DFT results

crystal	space group	case	experiment	functional	remark	surface energy per unit area [J m-2]
NbRu2Ti	Fm-3m, #225	(110) surface, 8.7 Å film	-	DFT-PBE	doubtful: it includes the strain energy of another functional's geometry	2.06
Ti2CN	R-3m, #166	(11-20) surface, 8.9 Å film	-	DFT (LDA)	-	3.77
TiSnS4	Imma	(110) surface, 7.6 Å film	-	PET-OMat-S (machine-learned potential)	-	0.27
InCu3O2	P2, #3	(100) surface, 4.6 Å film	-	DFT-PBE	-	0.39
Au2Cu3	C2/m, #12	(001) surface, 16.7 Å film	Cu0.6Au0.4 (alloy): mean surface energy = 0.93 J/m² (1123 K)	EAM (force field)	-	1.49
ordered Sr0.5Ca0.5TiO3	I-42m, #121	(100) surface, 5.4 Å film	-	PET-OMAD-S (machine-learned potential)	-	0.90
Al3PAs2	I-4m2	(100) surface, 10.0 Å film	-	DFT-PBE	-	0.77
InBAlAs3	Imm2, #44	(100) surface, 9.6 Å film	-	revPBE+D3(BJ)	doubtful: it includes the strain energy of another functional's geometry	0.87